r2SCAN gives the Mössbauer signal from 121Sb nuclei in ScMnSb₂ (space group P4/nmm, no. 129) an average Mössbauer isomer shift (IS) referenced to InSb of 0.10 mm/s.
r2SCAN+rVV10 predicts that the Mössbauer signal from 121Sb nuclei in RbSbS₂ (space group P1̄, no. 2) has an average Mössbauer isomer shift (IS) referenced to InSb of -3.66 mm/s.
r2SCAN gives the Mössbauer signal from 121Sb nuclei in Ca₂Pd₃AgSb₄ (space group P4̄m2, no. 115) an average Mössbauer isomer shift (IS) referenced to InSb of 0.19 mm/s.
r2SCAN+rVV10 gives the Mössbauer signal from 121Sb nuclei in K₁₁Cd₂Sb₅ (space group P1̄, no. 2) an average Mössbauer isomer shift (IS) referenced to InSb of 0.89 mm/s.